Calculations on CaScBiTe2Se2 in P2/m with DFT (PBE) yield an orientationally averaged effective hole mass (harmonic average) of 0.389 m0.